First-principles data

* Ca5Bi3F (I4/mcm, #140), Sn(Bi), site 4a at 0 0 0.25: r2SCAN+rVV10 with HSE06 band edges acceptor ionization energy (0/−) 0.01 eV, charge-state transition level (0/−) under the CBM 0.42 eV
* ordered Mg0.25Hg0.75S (P-43m, #215), F(S): r2SCAN+rVV10 with HSE06 band edges charge-state transition level (+/0) referenced to the VBM 1.36 eV, donor ionization energy (+/0) 0.01 eV
* Ba4AgAuO6 (Cmcm, #63), F(O), site 8g at 0.16 0.4 0.25: HSE06 (remark: further charges may be stable) charge-state transition level (+/0) referenced to the VBM 2.24 eV, donor ionization energy (+/0) 0.83 eV
* Mg2CdTe3 (Cc, #9), Cd(Te), site 4a at 0.37 0.09 0.12: DD-RSH-CAM charge-state transition level (−/2−) referenced to the VBM 3.16 eV, charge-state transition level (−/2−) under the CBM 0.14 eV